TiSiC2 [P63mc]
functional: LDA
electron band mass: 0.33 m0

LaYAl2O6 [R32], +2.4% uniaxial strain along [11-20]
functional: GGA-PBEsol
remark: doubtful: the cells may differ in a second way, such as a distortion that only some of them made, so their differences needn't come from the stated change
electron band mass: 1.09 m0

ScGe2SbTe5 [P3m1]
functional: LDA
remark: doubtful: the gap is so narrow that the bands may be inverted
electron band mass: 0.20 m0

WMo3S8 [P-6m2]
functional: PBE+D3(BJ)
electron band mass: 0.58 m0

Ge3N4 [Fd-3m], at the lattice parameters of Si3N4
functional: GGA-PBE
electron band mass: 0.36 m0

GeHfO4 [P-6m2]
functional: PW91
electron band mass: 0.95 m0

ZnSnO2 [P4/nmm]
functional: r²SCAN+D3(BJ)
electron band mass: 0.37 m0

Be2MgH6 [C222]
functional: mBJ
remark: doubtful
electron band mass: 0.87 m0